DFT results

| Crystal | Space group | Theory | Remark | Formation energy from the elements [eV/atom] |
|---|---|---|---|---|
| ScV2N2 | Immm | optB86b-vdW | doubtful: it includes the strain energy of another functional's geometry | -1.4 |